amorphous In-Ga-Zn-O (In:Ga:Zn = 2:3:1), undefected host, quenched structure no. 4 by r²SCAN ΔSCF (remark: such values missed their lab check; a learned potential made the glass) => mean O 1s − In 3d core-level binding energy difference minus that of crystalline In2O3 0.11 eV, shift in the mean binding-energy separation (O 1s minus Ga 2p) with respect to crystalline β-Ga2O3 -0.17 eV, mean O 1s − Zn 2p core-level binding energy difference minus that of crystalline ZnO -0.14 eV
amorphous oxide of In and Zn in the atomic ratio 1:3, undefected host, quenched structure no. 6 by LAK ΔSCF on r²SCAN geometries (remark: such values missed their lab check; a learned potential made the glass) => mean O 1s − In 3d core-level binding energy difference minus that of crystalline In2O3 -0.12 eV, mean O 1s − Zn 2p core-level binding energy difference minus that of crystalline ZnO -0.46 eV